cubic LiCd (1 1 0) surface (Fd-3m, cubic), slab thickness = 9.2 Å by DFT-LDA → electronic density of states near the Fermi level (within about 0.2 eV) 0.330 states/eV per atom
orthorhombic Tl<sub>3</sub>VSe<sub>2</sub>S<sub>2</sub> (Fmm2, orthorhombic) by MACE-MPA-0 (machine-learned potential) → E<sub>form</sub> -0.59 eV atom⁻¹
monoclinic HfTiS<sub>4</sub> (Pc, monoclinic) by DFT (PBEsol) → m<sub>h</sub>* (harmonic average over directions) 0.425 m₀
3R delafossite YCuO<sub>2</sub> (11-20) surface, slab thickness = 7.0 Å by MACE-MPA-0 (machine-learned potential) → surface energy per unit area 0.93 J m-2